{"formula": "monoclinic HO3PSn", "sg": "Cc, monoclinic", "xc": "r2SCAN+rVV10", "ΔE_vac across an isolated layer [eV]": 0.00}